DFT results

tetragonal Al4ZnNi2Hf (space group I4/mmm), Ta atom occupying a Hf lattice site (Ta_Hf), 1/4 substitution by PBEsol => substitution energy 0.45 eV
CoNi3GeSi3 (space group Pmm2), Ag substituting for Ni (10-fold site), 1 in 12 by r2SCAN+rVV10 => substitution energy 2.29 eV
rhombohedral TlKCl2 (space group R3m, #160), substitutional Rb impurity at the K site, 1 out of 7 by HSE06 (remark: doubtful: it includes the strain energy of another functional's geometry) => substitution energy 0.05 eV
IrCo5Al6 (space group C2/m), Cu substituting for Co (site 1 of 3), 1 in 15 by r²SCAN => substitution energy 1.00 eV